Calculated properties

wurtzite AlN with Ca on 16.7% of the cation sites and Ti on 16.7% of the cation sites ((0001) film at +1% biaxial strain, one quasi-random Al32Ca8Ti8N48 cell) was studied in DFT (LDA) (remark: not checked against measurements), where its longitudinal sound speed along c at open circuit equals 8.48 km/s.

wurtzite Ga0.75Sc0.25N with In on 8.33% of the cation sites (stress-free, one quasi-random Ga32Sc12In4N48 cell) was studied in DFT (LDA) (remark: not checked against measurements), where its longitudinal sound speed along c at open circuit equals 7.06 km/s.